reaction AlH(iPr-amd)* → AlH* + iPr-amd* on Cu(111), iPr-amd: N,N'-diisopropylacetamidinate by harmonic transition-state theory on optB88-vdW//rev-vdW-DF2 (remark: the same calculation in rev-vdW-DF2 missed its lab check on barriers; DFT didn't follow the whole path) → log10(k_f/s⁻¹) at 200 °C -4.6, log10(k_f/s⁻¹) at 300 °C -1.7, log10(k_f/s⁻¹) at 400 °C 0.3, log10 of the reverse reaction rate per site in s⁻¹ at unit coverages and 300 °C 11.5
Au_6 on fully CH3-terminated Si(111) (one CH3 on each top Si atom), most favorable adsorption geometry found, cluster unreacted with the surface by r2SCAN+rVV10 (remark: this method missed its lab check; may include a change of the surface itself; a larger cell may hold a lower, longer shape; the program warned about an electronic state) → energy to remove one atom from the cluster as an isolated adatom 3.06 eV
H2S/GaSb(110) adsorption system with a bare substrate, adsorbed without dissociation, 0.63/nm² by r2SCAN+rVV10 → shortest bond from adsorbate S to surface Ga 2.55 angstrom, largest adsorption-induced change in S-H bond length 0.024 angstrom
aqueous conversion of [Fe(C2H3O3)(H2O)4]²⁺ (octahedral, sextet, ligand bound by 1 alcohol O and 1 carboxyl O, protonated at carboxyl O) to [Fe(C2H3O3)(H2O)4]²⁺ (octahedral, sextet, ligand bound by 1 alcohol OH and 1 carboxyl O, protonated at coordinated alcohol O), ligand, in any protonation state: glycolate by LC-ωPBE-D3(BJ)/SMD//B3LYP-D4 with no outer waters (remark: not checked against measurements) → standard-state Gibbs free energy change (25 °C) 5.7 kJ/mol
amorphous HfO2 with 6.7 OH/nm², reaction O-H* + Hf(NMe2)4 → O-Hf(NMe2)3* + HNMe2 (Hf(NMe2)4 = tetrakis(dimethylamido)hafnium) at a full inhibitor layer of hexanethiol (bound by HexSH + OH* → C6H13S* + H2O; 4.2 per nm²), supercell area 1.19 nm², p_gas = 10 Pa by transition-state theory on ωB97M-V//r2SCAN+rVV10 (remark: not checked against measurements; a higher saddle may lie on the way; from a constrained structure, not a true saddle; one patch of a glass that a learned potential made; the top may be a constrained point on the way into the layer; with estimated vibrations) → log10(k/s⁻¹) from the adsorbed state at 250 °C -16.5
gaseous RuClBr3⁺, doublet, cation of: tribromochlororuthenium by ωB97X-D3(BJ) → zero-point vibrational energy 0.118 eV, lowest vibrational frequency in the harmonic approximation 48 cm⁻¹, ω_max (harmonic) 488 cm⁻¹
MeSH adsorbed on W(110), with half a layer of O in threefold hollows (2×1), coverage 0.88 per nm², intact by vdW-DF2 (remark: at best metastable, as a reacted form is lower in r2SCAN+rVV10) → shortest bond from adsorbate S to surface W 2.75 angstrom
the gas-phase reaction GeMe3(NEt2) → GeHMe3 + EtN=CHMe by ωB97M(2)//PBE0-D3(BJ) (remark: not checked against measurements) → single-step enthalpy barrier at 298 K 315.7 kJ/mol
an extra In atom in organosilicate glass (SiCOH) with one methyl group to three Si, charge +2, Fermi level at mid-gap, mean over cells' lowest sites by DD-PBE0 on r2SCAN geometries (remark: not checked against measurements; the glass is a bond-switching model) → dissolution energy with respect to a free In atom 1.11 eV
low-density a-InGaZnO4 model with ρ = 4.75 g·cm⁻³, Zn atom (with a share of the trapped electrons; neighbours O at 1.95, 2.04 and 2.04 Å; nearest metal Ga at 2.55 Å; 1.67 Å from the defect) at an O vacancy (charge 0; the missing O was bonded to 1 Ga and 2 Zn; nearest metals Ga at 1.5 Å, Zn at 1.7 Å, Zn at 2.8 Å, In at 3.1 Å and Ga at 3.6 Å) by r2SCAN ΔSCF (remark: not checked against measurements; a learned potential made the glass) → Zn 2p chemical shift in binding energy, referenced to the average of all Zn sites in the defect-free film 0.07 eV
LaPt [Cmcm], single-crystalline, (101) top surface, in-plane current with I ⟂ [10-1], specularity parameter p = 0 at all surfaces by r2SCAN + a Boltzmann size-effect model (remark: not checked against measurements; its bulk resistivity comes from a calculation that missed its lab check) → resistivity of a 5 nm wide square wire at 295 K 60.4 uOhm cm, resistivity of a 10 nm wide square wire at 295 K 42.0 uOhm cm, resistivity of a 20 nm wide square wire at 295 K 33.0 uOhm cm
HCl on the Al/Ir-terminated (110) surface of IrAl by RPBE//rev-vdW-DF2 (remark: the same calculation in rev-vdW-DF2 missed its lab check) → surface binding energy of the adsorbate, E_b (negative if bound) -0.02 eV
bare Cu2O(111), ordered monolayer of the amine C18H39N (R-NH2 → RNH2*, R = octadecyl) by rev-vdW-DF2 (remark: this kind of calculation missed its lab check; a non-stoichiometric surface may be more stable; at one density or more, not every molecule is bonded to the surface; at one density or more, includes a rearrangement of the surface) → preferred areal density based on per-molecule energy (3.23 versus 4.84) 3.23 molecules/nm²
α-quartz SiO2(0001) with 9.7 geminal silanols per nm², etch step (*O)2SiF2 + H2O(g) + H2O(g) → (*O)SiF2(OH) + *OH + H2O(g) (H2O breaking the Si-O back bond, with a second H2O as the proton's relay), 1.44 nm² cell by transition-state theory on RPBE//r2SCAN+rVV10 (remark: r2SCAN+rVV10 missed its lab check on barriers) → log10 of the rate constant in s⁻¹ for reaction from the adsorbed state at 25 °C -22.4, log10 of the rate constant in s⁻¹ for reaction from the adsorbed state at 250 °C -8.7, log10 of the rate constant in s⁻¹ for reaction from the adsorbed state at 600 °C -1.5
Ge (Fd-3m) with P on 0.463% of the Ge sites (2.0×10²⁰ cm⁻³), periodic array of neutral dopants, at the undoped r2SCAN lattice, no spin-orbit coupling, conduction band edge taken at L by LAK on r2SCAN geometries (remark: not checked against measurements) → number of delocalised electrons contributed per dopant 1
the reaction SiFI2* → SiI2* + F* on Si-terminated Mo3Si(110) by optB88-vdW//rev-vdW-DF2 (remark: not checked against measurements) → reaction energy at infinite separation of the adsorbed species 0.38 eV
GeSi3 [P-4m2], Be-for-Ge substitution, atomically ordered alloy, growth limit most favourable to defect formation, beryllium and germanium chemical potentials of 0 and 0 eV, respectively, measured from the elements by r2SCAN with HSE06 band edges + a hydrogenic model with r2SCAN's band mass (remark: not checked against measurements) → formation energy (charge 0, Fermi level at VBM) 2.66 eV, formation energy (charge -1, Fermi level at VBM) 2.69 eV
surface step Ti(NH)Br3* + H* → Ti(NH)Br2* + HBr* on the N/Ti-terminated (100) face of TiN by optB88-vdW//rev-vdW-DF2 (remark: the same calculation in rev-vdW-DF2 missed its lab check; freeing the products takes more than this barrier; a reactant or product has no intact minimum) → activation energy relative to the separately adsorbed reactants 1.90 eV
monoclinic HfO2(010) slab contacted on both sides by TiN(001), added F atom (bonded to 2 Hf at 2.10 to 2.34 Å and 1 Ti at 2.17 Å; 2.1 Å into the monoclinic HfO2(010) from the electrode's outer plane) at F on O's site (2.1 Å into the monoclinic HfO2(010) from the electrode's outer plane) in a stack by PBEsol ΔSCF on r2SCAN geometries (remark: atoms' shifts narrowly missed their lab check; one small model of the interface; the stack has a lower, rebuilt form; includes a wider rearrangement of the stack; atoms move off their sites; the oxide's binding energies are probably too high) → F 1s XPS peak position in binding energy (E_F = 0, calibrated to one measured peak) 686.12 eV
Si-O bond breaking by acid hydrolysis (H3O⁺, aqueous) in the SiF3-OSi(OH)3 cluster model of SiO2, associative attack at 1 molar etchant, with 3 more water molecules included explicitly by ωB97M-V/C-PCM//B3LYP-D4 (remark: this method missed its lab check; the change with temperature is unreliable; probably too high, as the hydronium must stay beside the bond) → log10 of the reaction rate per bond in 1/s from the Eyring equation at 80 °C with 1 M etchant -1.4, log10 of the reaction rate per bond in 1/s from the Eyring equation at 160 °C with 1 M etchant -0.9
gas-phase reaction [LaCl3]2 → 2 LaCl3 by r2SCAN-D4//PBE0-D3(BJ) (remark: not checked against measurements) → ΔH_diss at 298 K 184.0 kJ/mol
P42/nmc-phase ZrO2 whose cation sites are 9.38% Zn and whose O sites are 4.69% vacant, the vacancies compensating the dopant, no applied stress, one SQS realization with cell contents Zr29Zn3O61 by HSE06 on r2SCAN+rVV10 geometries (remark: not checked against measurements; the tetragonal cell is distorted, and is tetragonal only on average) → energy of the highest filled state with respect to the polar Pca2_1 phase's, with the anions as the alignment reference 0.07 eV, conduction band minimum relative to that of the polar Pca21 phase (aligned at the anions) 0.16 eV
Cu(111) (clean) vs. a-SiO2 (4.1 OH nm⁻²), initial uptake of tetrakis(dimethylamido)hafnium after the inhibitor benzotriazole (100 Pa; a full layer wherever it stays), at 10 Pa precursor by transition-state theory on optB88-vdW//r2SCAN+rVV10 (no better than guessing on published processes) (remark: r2SCAN+rVV10 missed its lab check on sticking probabilities; first steps on ideal surfaces, not a film's selectivity; one patch of a glass that a learned potential made; the slab has a lower form; this approach missed its lab check on selectivity; uptake on Cu(111) is rough; uptake on SiO2 may be too low) → log10 of the ratio of the uptake rate on Cu(111) to that on SiO2 at 250 °C -31.6, log10 of the ratio of the uptake rate on Cu(111) to that on SiO2 at 350 °C -26.6
oxidation of the Si–H bond in the silicon cluster model Si(SiH3)3–H by aqueous H2O2, 1 M etchant, +3 explicit H2O, multi-step oxidation by LC-ωPBE-D3(BJ)/SMD//B3LYP-D4 (remark: this method missed its lab check) → Gibbs free energy of activation ΔG‡ at 25 °C for the greatest climb from the reactants or any previously reached minimum 173.3 kJ/mol, log10 of the reaction rate per bond in 1/s from the Eyring equation at 25 °C with 1 M etchant -17.6